rocksalt MgTe; M06-SX; computed E$_{g}$: 1.29 eV; vs experiment: MgTe (phase not stated): band gap 3.5 eV (approximate value)
Fr2RbNbTe4 (I-42m), (100) surface, 9.2 Å film; r2SCAN (remark: doubtful: the cells may differ in a second way, such as a distortion that only some of them made, so their differences needn't come from the stated change); VBM depth below vacuum: 4.96 eV
In2PAs (Pca21), neutral As-on-In antisite (next to 1 As and 3 P), 32-atom cell; HSE06; computed largest eigenvalue gap in the neighborhood of the Fermi level: 0.743 eV; computed energy separation between the highest filled and lowest empty states: 0.743 eV
K$_{2}$O$_{6}$SnTa (Fm$\bar{3}$m); r2SCAN; average DOS within approximately ±0.4 eV of the Fermi level: 0.493 states/eV per atom
As$_{2}$Pd$_{7}$Zr (I4/mmm); r2SCAN+D3(BJ)-ATM; ΔH$_{f}$: -0.58 eV atom⁻¹
WSSe (Pnma), neutral W vacancy, 24-atom cell, from the pure elements; vdW-DF2 (remark: doubtful: it includes the strain energy of another functional's geometry); formation energy: 3.66 eV
F$_{6}$Mn$_{2}$Sr(10$\bar{1}$1) slab (P$\bar{3}$1m), 3.5-Å-thick slab; HISS; computed E$_{g}$: 5.47 eV
rutile O$_{2}$Sn, oxygen-site arsenic, substitution level 1/16; M08-HX; computed largest eigenvalue gap in the neighborhood of the Fermi level: 4.009 eV; computed energy separation between the highest filled and lowest empty states: 4.009 eV; total magnetic moment per cell: 1 Bohr magnetons; largest on-site spin moment: 0.460 Bohr magnetons; vs experiment: undoped O2Sn (rutile, P42/mnm): band gap 3.5 eV
FeNi$_{4}$Pd (C2/m); PBEsol+DMFT; largest screened d-shell local moment in the paramagnetic phase: 2.608 Bohr magnetons; largest unscreened (instantaneous) d-shell local moment: 2.811 Bohr magnetons
Ca2MnPd9 (P4/mmm), neutral Pd vacancy (site 2 of 4), 24-atom cell; PBEsol+DMFT; largest screened d-shell local moment in the paramagnetic phase: 4.059 Bohr magnetons; largest unscreened (instantaneous) d-shell local moment: 4.132 Bohr magnetons
La2Sn2O7 (Fd-3m), Y substituting for La, 1 in 8; PBEsol; ΔE$_{sub}$: -0.15 eV
B11 TiAu (P4/nmm), Zn substituting for Ti, 1 in 16; r2SCAN+rVV10; average DOS within approximately ±0.4 eV of the Fermi level: 0.606 states/eV per atom
Mo$_{3}$Nb$_{2}$ (R$\bar{3}$m); r2SCAN; average DOS within approximately ±0.4 eV of the Fermi level: 0.544 states/eV per atom
Cs2RbI3 (Immm), (100) surface, 10.6 Å film; HSE06; computed E$_{g}$: 4.37 eV
Al$_{2}$Ga$_{3}$P$_{2}$Sb$_{3}$ (R3m), neutral antisite antimony on the gallium sublattice (next to 1 P and 3 Sb), 30-atom host supercell; MS1 (remark: doubtful: the average over energy may be far from the value at the Fermi level itself, and can even change the other way); average DOS within approximately ±0.4 eV of the Fermi level: 0.085 states/eV per atom
Bi2STeI2, Se substituting for I (site 2 of 2) in a sheet, 1 in 12; vdW-DF-cx (remark: doubtful); work function Φ: 6.24 eV